First-principles data

- amorphous ternary oxide containing indium and gallium in a mole ratio of 3 to 1, O atom (neighbours Ga at 1.83 Å (which has 4 O), Ga at 1.87 Å (4 O), In at 2.27 Å (6 O); 2.13 Å from the defect) at an O vacancy (charge +2; the missing O was bonded to 1 In and 2 Ga; nearest metals Ga at 2.0 Å, Ga at 2.1 Å, In at 2.2 Å, Ga at 3.2 Å and In at 3.2 Å), 1 eV broadening, energies calibrated against the measured ZnO peak: r2SCAN with half a core hole (remark: such values missed their lab check; a learned potential made the glass) rising-edge energy at 0.25 Mb in the O K-edge absorption spectrum 532.06 eV, centre of gravity of the oxygen K-edge X-ray absorption spectrum over 528–548 eV 538.81 eV, O K-edge XAS peak position (1st of 4 peaks) 534.8 eV, O K-edge NEXAFS peak energy (2nd peak out of 4) 536.2 eV, hν at O K-edge XAS peak 3 of 4 539.8 eV, location of the 4th of 4 maxima in the O K-edge absorption cross-section 545.9 eV